Calculated properties

formula, space group, method, relative volume expansion due to spin polarization [%], magnetic deformation proxy [%]
orthorhombic CoMnSi, Pnma, DFT (r2SCAN), 10.94, 2.42
B3Mn5, I4/mcm, DFT (r2SCAN), 7.43, 1.50